formula  space group  functional  result
Sc3RuC4  Immm  DFT (r2SCAN)  energy of formation -0.59 eV/atom
K2PtCl6-type Rb₂ZrCl₆  -  DFT (r2SCAN)  net moment 0.00 μB/atom